Calculated properties

Crystal & Symmetry & Functional & Near-Fermi-level density of states (DOS, window half-width ≈ 0.4 eV) [states/eV per atom] \\
\hline
Ni$_{2}$MoSi$_{2}$ & P4/mbm & LDA & 0.271 \\